DFT results

1. Cr2 O14 P4 Sr1(0 0 1) surface [P1̄, No. 2], terminated by half a plane of SrCr, with O beneath: r2SCAN+U local magnetic moment of the topmost Cr atoms 2.30 μB
2. Al1 Cr1 Mn1(1 1 0) surface [I4mm, No. 107], Al1 Cr1 Mn1-terminated, with Al1 Cr1 Mn1 beneath: r²SCAN local magnetic moment of the topmost Mn atoms 3.63 μB, local magnetic moment of the topmost Cr atoms 3.21 μB
3. distrontium copper trioxide(1 0 1) surface [Immm, No. 71], Sr-terminated, with O beneath: r²SCAN (remark: The ionisation energy lies outside the usual range, so it may be wrong) local magnetic moment of the topmost Cu atoms 0.50 μB
4. Cu1 F4 Na2(0 1 0) surface [P2₁/c, No. 14], F-terminated, with Na beneath: r²SCAN local magnetic moment of the topmost Cu atoms 0.76 μB
5. η-diiron carbide(0 1 0) surface, Fe-terminated, with C beneath: r²SCAN local magnetic moment of the topmost Fe atoms 2.30 μB
6. barium magnesium rhenium oxide(1 1 0) surface [Fm3̄m, No. 225], terminated by 2 O, with Ba₂MgReO₂ beneath: r²SCAN local magnetic moment of the topmost Re atoms 0.27 μB
7. double perovskite La₂CoIrO₆(1 1 3̄) surface, O-terminated, with 3 O beneath: r²SCAN local magnetic moment of the topmost Co atoms 2.54 μB, local magnetic moment of the topmost Ir atoms 0.39 μB
8. C1 In1 Mn3(1 1 0) surface [Pm3̄m, No. 221], terminated by half a plane of Mn, with MnInC beneath: r²SCAN local magnetic moment of the topmost Mn atoms 3.54 μB
9. F6 Pd1 Sr1 Zn1(0001) surface [P312, No. 149], terminated by half a plane of ZnPd, with 3 F beneath: r²SCAN local magnetic moment of the topmost Pd atoms 0.00 μB
10. NpOs2 [Fd-3m], (100) surface, ending in half a plane of Np over 2 Os: r²SCAN local magnetic moment of the topmost Np atoms 3.74 μB, local magnetic moment of the topmost Os atoms 0.42 μB
11. La3 O6 V1(1 1 0) surface [Cmc2₁, No. 36], O-terminated, with La, O and V beneath: r2SCAN+U local magnetic moment of the topmost V atoms 1.41 μB
12. ordered Zr₁.₅Ti₀.₅Bi(0 0 1) surface [Immm, No. 71], Zr-terminated, with Bi beneath: r²SCAN local magnetic moment of the topmost Ti atoms 1.04 μB